DFT results

Task: estimate the SevenNet-l3i5 (machine-learned potential) result for monoclinic CuHgAlSe₃ (Cm).
Answer: softest optical mode frequency at q = 0 (negative if unstable) 34.60 cm⁻¹